Calculated properties

Formula  Symmetry  Case  Method  Remark  Highest zone-center phonon [cm⁻¹]
HgGaBr4  P-1, triclinic  pressurized to 4.5 GPa  r2SCAN+D3(BJ)  without LO-TO splitting  306
BaLaPd2Sb2  P-3m1  -  PET-OMat-S (machine-learned potential)  without LO-TO splitting  176
chalcopyrite CdSiAs2  I-42d  -  DFT-PBEsol  without LO-TO splitting  380
LaAuO2  R-3m, rhombohedral  -  DFT-r2SCAN  without LO-TO splitting  638
In3Al3P5Bi  Cm, monoclinic  -  DFT-HSE06  without LO-TO splitting  431
Sr2Ir2GaGe  P4mm, tetragonal  -  DFT-HSE06  without LO-TO splitting  235
CaIr2SiPb  I4mm  -  DFT-PBEsol  without LO-TO splitting  393
lanthanum oxybromide  P4/nmm, tetragonal  -  DFT-PBEsol  without LO-TO splitting  445